DFT results

## gas-phase reaction SiH3(NsBu2) → SiH2 + HNsBu2
PBE0-D3(BJ) results
magnitude of the transition state's imaginary frequency: 1543 cm-1
Si-H distance in the transition state (breaking bond): 1.599 Å
Si-N distance in the transition state (breaking bond): 1.878 Å
N-H distance in the transition state (forming bond): 1.402 Å

## the gas-phase reaction Mo(acac)3 + H2 → MoH(acac)2 + Hacac, acac: acetylacetonato
PBE0-D3(BJ) results
magnitude of the transition state's imaginary frequency: 775 cm-1
H-H distance in the transition state (breaking bond): 0.962 Å
Mo-O distance in the transition state (breaking bond): 3.329 Å
O-H distance in the transition state (forming bond): 1.277 Å
Mo-H distance in the transition state (forming bond): 1.840 Å